r²SCAN run on K2SnS3 (potassium trithiostannate) (C2/m) finished: formation energy = -1.09 eV/atom
GGA-PBE run on PrPtSi (I4_1md) finished: formation energy = -1.11 eV/atom
r²SCAN run on LaCoH6 (R-3m) finished: formation energy = -0.47 eV/atom
r2SCAN+U run on CaFe2O4 (calcium ferrite) (P-6) finished: formation energy = -2.13 eV/atom [experiment: CaFe2O4 (Pnma): formation enthalpy = -363.37 kcal/mol (298 K)]
r²SCAN run on Nb5Sb4 (I4/m) finished: formation energy = -0.37 eV/atom
r²SCAN run on Th2CBiN (Cmme) finished: formation energy = -0.91 eV/atom
r²SCAN run on LaPtSn (P6_3/mmc) finished: formation energy = -1.07 eV/atom
PBE0 run on Cu(OH)F (copper hydroxyfluoride) (Pna2_1) finished: formation energy = -1.29 eV/atom
r²SCAN run on Y3Ir4Ga4 (Immm) finished: formation energy = -0.82 eV/atom
r²SCAN run on TiV2B2C (Cmmm) finished: formation energy = -0.91 eV/atom
r2SCAN+U run on Cs5Na4Ce3F18 (P2_1) finished: formation energy = -3.54 eV/atom
r²SCAN run on Ag2F5 (P4/m) finished: formation energy = -1.19 eV/atom
r2SCAN+rVV10 run on Li2HfI6 (P312) finished: formation energy = -1.17 eV/atom
r²SCAN run on V4SnTe (I4mm) finished: formation energy = -0.17 eV/atom
r2SCAN+U run on BaSrFe4O8 (P312) finished: formation energy = -2.11 eV/atom
GGA-PBE run on Ho3W2B10 (P6/mmm) finished: formation energy = -0.52 eV/atom